{"compound": "TiIn₃", "space_group": "I4/mmm, no. 139", "method": "r2SCAN", "stiffness matrix element C11 [GPa]": 136, "stiffness matrix element C12 [GPa]": 76.1, "stiffness matrix element C13 [GPa]": 45.7, "stiffness matrix element C33 [GPa]": 140, "stiffness matrix element C44 [GPa]": 44.7, "stiffness matrix element C66 [GPa]": 72.0}
{"compound": "C11H7Co2N3O7", "space_group": "P-1", "method": "r2SCAN+rVV10", "stiffness matrix element C11 [GPa]": 42.7, "stiffness matrix element C12 [GPa]": 32.2, "stiffness matrix element C13 [GPa]": 25.5, "stiffness matrix element C22 [GPa]": 111, "stiffness matrix element C23 [GPa]": 34.0, "stiffness matrix element C33 [GPa]": 133}
{"compound": "Sc₃SbTe₂", "space_group": "C2/c, no. 15", "method": "r2SCAN+rVV10", "stiffness matrix element C11 [GPa]": 117, "stiffness matrix element C12 [GPa]": 37.0, "stiffness matrix element C13 [GPa]": 51.9, "stiffness matrix element C22 [GPa]": 119, "stiffness matrix element C23 [GPa]": 54.3, "stiffness matrix element C33 [GPa]": 102}
{"compound": "InTaO4", "space_group": "Cmmm", "method": "r2SCAN", "stiffness matrix element C11 [GPa]": 496, "stiffness matrix element C12 [GPa]": 38.5, "stiffness matrix element C13 [GPa]": 161, "stiffness matrix element C22 [GPa]": 282, "stiffness matrix element C23 [GPa]": 122, "stiffness matrix element C33 [GPa]": 470}
{"compound": "Fe₂RuIr₆", "space_group": "P1̄, no. 2", "method": "r2SCAN", "stiffness matrix element C45 [GPa]": -3.6, "stiffness matrix element C46 [GPa]": 13.7, "stiffness matrix element C56 [GPa]": 2.1}
{"compound": "cryolite-type K₃YF₆", "space_group": "P2₁/c, no. 14", "method": "r2SCAN", "stiffness matrix element C11 [GPa]": 53.0, "stiffness matrix element C12 [GPa]": 31.1, "stiffness matrix element C13 [GPa]": 21.6, "stiffness matrix element C22 [GPa]": 63.7, "stiffness matrix element C23 [GPa]": 21.2, "stiffness matrix element C33 [GPa]": 51.4}
{"compound": "W₃Pt₁₁", "space_group": "Amm2, no. 38", "method": "r2SCAN", "stiffness matrix element C44 [GPa]": 118, "stiffness matrix element C55 [GPa]": 76.5, "stiffness matrix element C66 [GPa]": 58.3}
{"compound": "Ba3Zr2O7", "space_group": "I4/mmm", "method": "r2SCAN", "stiffness matrix element C11 [GPa]": 260, "stiffness matrix element C12 [GPa]": 67.4, "stiffness matrix element C13 [GPa]": 73.7, "stiffness matrix element C33 [GPa]": 225, "stiffness matrix element C44 [GPa]": 55.0, "stiffness matrix element C66 [GPa]": 74.0}
{"compound": "LaInSn₆", "space_group": "P4/mmm, no. 123", "method": "r2SCAN", "stiffness matrix element C11 [GPa]": 62.6, "stiffness matrix element C12 [GPa]": 55.3, "stiffness matrix element C13 [GPa]": 43.4, "stiffness matrix element C33 [GPa]": 75.9, "stiffness matrix element C44 [GPa]": 18.7, "stiffness matrix element C66 [GPa]": 26.0}
{"compound": "Y₅BiSe₄", "space_group": "C2/m, no. 12", "method": "r2SCAN+rVV10", "stiffness matrix element C46 [GPa]": -26.2}
{"compound": "RbTl2Ga3F12", "space_group": "R-3m", "method": "r2SCAN", "stiffness matrix element C11 [GPa]": 93.9, "stiffness matrix element C12 [GPa]": 32.8, "stiffness matrix element C13 [GPa]": 16.1, "stiffness matrix element C33 [GPa]": 40.1, "stiffness matrix element C44 [GPa]": 6.9, "stiffness matrix element C14 [GPa]": -0.2}
{"compound": "La2Ir2Au", "space_group": "Immm", "method": "r2SCAN", "remark": "elastically unstable", "stiffness matrix element C44 [GPa]": 13.2, "stiffness matrix element C55 [GPa]": 24.9, "stiffness matrix element C66 [GPa]": -1.2}